formula & system & theory & remark & E$_{pot}$ relative to the resting slab plus the isolated projectile [eV] \\
\hline
(2×1)-reconstructed silicon (100) surface with one bromine atom bonded to each dimer atom & one impact of a neutral 25 eV H atom, incident along the normal, on a line that passes 0.93 Å from Br 2.1 Å above the top and 0.70 Å from Si at the top, slab at 0 K, at the moment of the greatest force on the projectile & PBEsol on r2SCAN geometries & not checked against measurements; one trajectory, not a mean & 4.09 \\
clean Pt(111) & one impact of a neutral 4 eV Xe atom, at peak projectile force in an impact at 45° to the surface normal on a slab at 0 K, incoming line at perpendicular distances of 1.59 and 1.69 Å from two uppermost Pt atoms & r²SCAN & not checked against measurements; one trajectory, not a mean & 1.55 \\
clean W(110) & one impact of a neutral 5 eV Cl atom, snapshot at peak force on a projectile launched straight down at a 0 K slab, toward a spot 0.1 Å from the highest W atom, on a line 0.10 Å from a top W and 1.48 Å from another W 2.1 Å below the top & RPBE on r2SCAN geometries & not checked against measurements; one trajectory, not a mean & 5.04 \\
graphite(0001) & one impact of a neutral 56 eV Ar atom, incident along the normal, aimed at a point 0.1 Å from the highest C atom, on a line that passes 0.10 Å from C at the top and 1.36 Å from C at the top, slab at 0 K, at the moment of the greatest force on the projectile & r²SCAN & not checked against measurements; one trajectory, not a mean & 24.08 \\
pristine monoclinic HfO$_2$(-111) & one impact of a neutral 75 eV Ar atom, incident along the normal, aimed at a point 0.1 Å from the highest Hf atom, on a line that passes 1.69 Å from O at the top and 0.10 Å from Hf 0.9 Å below the top, slab at 0 K, at the moment of the greatest force on the projectile & RPBE on r2SCAN geometries & not checked against measurements; the pseudopotentials make the closest collision's repulsion too high; one trajectory, not a mean & 62.90 \\